Calculated properties

With HSE06, we obtain for cubic CaH₆IrNa in F4̄3m a calculated band gap Eg of 4.82 eV.